Simulation summary

Task: estimate the hybrid DFT (HSE06) result for a-In-Ga-Zn-O (In:Ga:Zn = 2:1:3) containing an H_i defect (mean over 3 sites with 3 In around the hydroxyl's O, Fermi level at the conduction band minimum, against ½H2) (remark: a learned potential made the glass; not checked against measurements).
Answer: formation energy at charge +1 -0.73 eV

Q: What does RPBE//rev-vdW-DF2 give for dmap adsorbed on Ni(111) (dmap: 1-dimethylamino-2-propoxide) (remark: the same calculation in rev-vdW-DF2 missed its lab check)?
A: The reaction energy of formation from gaseous CH4, H2O, NH3 and H2 is 5.98 eV.

Q: What does optB88-vdW//rev-vdW-DF2 give for Ta(NH) adsorbed on the N-terminated (10-11) surface of ε-TaN (remark: the same calculation in rev-vdW-DF2 missed its lab check)?
A: The E_form (ref. Ta(s), NH3(g), H2(g)) is -0.73 eV.

Task: estimate the r2SCAN+rVV10//rev-vdW-DF2 result for Ru(CO)_ads on ruthenium (0001) (remark: the same calculation in rev-vdW-DF2 missed its lab check).
Answer: E_form using solid Ru and CH4, H2O and H2 gases as references 2.43 eV

Task: estimate the RPBE//rev-vdW-DF2 result for CH3CO adsorbed on Al/Rh-terminated RhAl(110) (remark: the same calculation in rev-vdW-DF2 missed its lab check).
Answer: formation energy (gas-phase references: CH4, H2O, H2) 2.39 eV

Q: What does optB88-vdW//rev-vdW-DF2 give for Cp adsorbed on Rh(111) precovered with 4.0 CO per nm² (slab area 1.01 × 10⁻¹⁴ cm² per cell) (remark: the same calculation in rev-vdW-DF2 missed its lab check on clean surfaces)?
A: The formation energy relative to CH4(g) and H2(g) is 3.38 eV and the adsorption energy difference from the bare surface (positive if weaker) is -0.32 eV.

Task: estimate the hybrid DFT (HSE06) result for vacant O site in amorphous In–Zn oxide (In:Zn = 1:1) (mean over 4 sites with 4 In around the O site, Fermi level at the conduction band minimum, against ½O2) (remark: a learned potential made the glass; not checked against measurements).
Answer: formation energy at charge +2 2.47 eV

Q: What does rev-vdW-DF2 give for the Si-terminated C49-TiSi2(021) slab (cell edges a < c < b) with adsorbed SiH2Cl (remark: this method missed its lab check)?
A: The formation energy (gas-phase references: SiH4, HCl, H2) is -1.74 eV.

Task: estimate the hybrid DFT (HSE06) result for an interstitial N2 molecule in amorphous InGaZnO4 of low density (4.75 g/cm³) (at a site beside a void where it rests at charge 0 as an N2 molecule, with N bonded to no metal, and N bonded to Zn at 2.39 Å, Fermi level at the conduction band minimum, against N2 gas) (remark: a learned potential made the glass; not checked against measurements; without dispersion; one site in one model).
Answer: formation energy at charge 0 -0.12 eV

Q: What does rev-vdW-DF2 give for Ni(CH2CHCH)Cp adsorbed on Ni/Si-terminated NiSi(111) (remark: this method missed its lab check)?
A: The E_form (ref. Ni(s), CH4(g), H2(g)) is 6.89 eV.

Q: What does DD-PBE0 give for nitrogen incorporated in place of oxygen in an amorphous oxide of In, Ga and Zn in the atomic ratio 1:4:1 (oxygen position formerly bound to gallium at 1.85, 1.90 and 2.13 Å and zinc at 2.20 Å, Fermi level at the bottom of the conduction band, relative to half a molecule each of N2 and O2) (remark: a learned potential made the glass; not checked against measurements, and a related check on crystals missed; a single hole may be bound too weakly; one site in one model)?
A: The formation energy at charge 0 is 4.72 eV.

Task: estimate the rev-vdW-DF2 result for atomic Si adsorbed on Si/Ti-terminated Ti5Si3(0001) (remark: this method missed its lab check; the program warned about an electronic state).
Answer: formation energy relative to SiH4(g) and H2(g) -0.47 eV